DFT results

compound; space group; functional; result
trigonal Ba6NiCu; P-31c, No. 163; DFT-r2SCAN; Ni local moment 0.17 μB
triclinic C7H8Br2; P-1, No. 2; r2SCAN+rVV10; "elastic shear modulus 3.3 GPa; elastic modulus (E) 8.9 GPa; Poisson's coefficient ν 0.35; mass density 2.09 g/cm³; B 9.7 GPa; universal anisotropy index A^U 6.0"